First-principles data

SiC (space group F4̄3m), sheared along [1̄1̄2] on (111), cell otherwise free to relax
functional: r²SCAN
distance between the Si-C neighbours that the load stretches most (at 17.5% shear strain): 1.923 Å
distance between the Si-C neighbours that the load stretches most (at 21% shear strain): 1.944 Å
distance between the Si-C neighbours that the load stretches most (at 24.5% shear strain): 1.972 Å
distance between the Si-C neighbours that the load stretches most (at 28% shear strain): 2.010 Å
distance between the Si-C neighbours that the load stretches most (at 30.4% shear strain): 2.050 Å
distance between the Si-C neighbours that the load stretches most (at 31.5% shear strain): 2.067 Å

a-InGaZnO₄ obtained at a quenching rate of 270 K ps⁻¹, O atom (bonded to 2 In and 2 Zn; 3.53 Å from the defect) at interstitial H (charge +1; as a hydroxyl; nearest metals Zn at 2.5 Å, In at 2.8 Å, In at 2.8 Å, Ga at 3.0 Å and In at 3.1 Å)
functional: r²SCAN
remark: such values missed their lab check; a learned potential made the glass
quadrupole coupling C_Q of ¹⁷O: 3.03 MHz
field-gradient asymmetry η: 0.82

monoclinic (P21/c) Hf0.5Zr0.5O2 with Sr on 6.25% of the cation sites and compensating vacancies on 3.12% of the O sites, clamped to the polar phase's (001) plane at 0% biaxial strain, in its own lowest orientation, one quasi-random Hf15Zr15Sr2O62 cell
functional: r2SCAN+rVV10
mean Bader charge of Sr: 1.60 e
mean Bader charge of Hf: 2.71 e
mean Bader charge of Zr: 2.67 e
mean Bader charge of O: -1.35 e

amorphous SiO₂ film surface with an areal OH density of 4.1/nm², reaction [C4H7O2]* + Ru(EtCp)2 → EtCp* + [C4H7O2]Ru(EtCp) (Ru(EtCp)2 = bis(ethylcyclopentadienyl)ruthenium) at a full inhibitor layer of butanoic acid (bound by nPrCOOH + OH* → C4H7O2* + H2O; 3.4 per nm²), less one molecule per cell,, in-plane cell area 1.45 nm², pressure of the gas 10 Pa
functional: transition-state theory on ωB97M-V//r2SCAN+rVV10
remark: not checked against measurements; from a constrained structure, not a true saddle; one patch of a glass that a learned potential made; the slab has a lower form; with estimated vibrations
log10 of the net rate per site in s⁻¹, ignoring competing reactions (150 °C): -42.0
log10 of the net rate per site in s⁻¹, ignoring competing reactions (250 °C): -34.6
log10 of the net rate per site in s⁻¹, ignoring competing reactions (350 °C): -29.6